1. cubic MgPtPdAl (#216): PBEsol frequency of the lowest Γ-point optical mode (negative values denote imaginary frequencies) 113.6 cm-1, electron-phonon interaction constant lambda 0.420, electronic mean free path ℓ at room temperature 17.06 nm
2. monoclinic ordered SnS₀.₅Se₁.₅ (#12): LDA (remark: doubtful: it includes the strain energy of another functional's geometry) heat of formation -0.39 eV per atom
3. tetragonal Ba₅Bi₂OSe (#123): HSE06 heat of formation -1.71 eV per atom
4. SrPbCl4 (P4/mmm): r2SCAN+rVV10 calculated bandgap energy 3.65 eV
5. tetragonal ScSi₂NbO₈ (#119): PBEsol Θ_D (elastic) 756.0 K
6. rhombohedral MoPd₄ (#166), +1.5% biaxial strain in the (0001) plane, other dimensions held: SevenNet-0 (machine-learned potential) frequency of the lowest Γ-point optical mode (negative values denote imaginary frequencies) 49.10 cm-1
7. orthorhombic ordered TlI₀.₅Cl₀.₅ (#38), +0.5% biaxial strain in the (001) plane: RS-DDH calculated E_g^dir 2.634 eV
8. MgZnSi2As4 (Pc): HSE06 calculated E_g^dir 1.891 eV
9. monoclinic Cu₂CaSnSe₃S (#8): r²SCAN (remark: without LO-TO splitting) highest optical phonon frequency at Γ 329 cm-1
10. trigonal discandium carbide (Sc₂C) (#164), -0.5% biaxial strain in the (0001) plane: MS-PBEl electronic density of states near the Fermi level (within about 0.2 eV) 0.767 states/eV per atom, mean Fermi velocity ⟨v_F⟩ 2.183 10⁵ m/s, ΔE vs. the undeformed cell 0.760 meV atom⁻¹, average in-plane normal stress (+ tensile, − compressive) -1.128 GPa
11. monoclinic BiSb₃STe₅ (#6), -1.2% uniaxial strain along [001]: r2SCAN+D3(BJ) frequency of the lowest Γ-point optical mode (negative values denote imaginary frequencies) 34.77 cm-1
12. monoclinic OsInO₄ (#14): PBEsol bulk modulus K 196 GPa